Simulation summary

At the PBEsol level, BaSrTi2O6 in Amm2 shows a lattice constant a of 7.848 Å, a lattice constant b of 5.581 Å, a lattice constant c of 5.591 Å, a density of 5.651 g/cm³, a mean distance to the nearest neighbour of 2.070 Å and a shortest distance from Sr to its first shell of neighbours of 2.681 Å.
At the PBE level, TiRuSi in Pnma shows a lattice constant a of 6.101 Å, a lattice constant b of 3.958 Å, a lattice constant c of 7.242 Å, a density of 6.724 g/cm³, a mean distance to the nearest neighbour of 2.499 Å and a shortest distance from Ti to its first shell of neighbours of 2.706 Å.